We ran harmonic transition-state theory on RPBE//rev-vdW-DF2 on the reaction MoCp2Cl2* + H* → MoCpCl2* + CpH* on Mo(110) precovered with 11.4 H per nm² (1.75 nm² cell) (remark: an adsorbed state may be short-lived; only an estimate, as no saddle converged; may be too fast, as any rise to the separated fragments isn't counted) and found that its log10 of the forward rate constant in s⁻¹ (200 °C, per site at unit coverages) is 0.3, its log10 of the forward rate constant in s⁻¹ (300 °C, per site at unit coverages) is 2.7 and its log10 of the forward rate constant in s⁻¹ (400 °C, per site at unit coverages) is 4.5.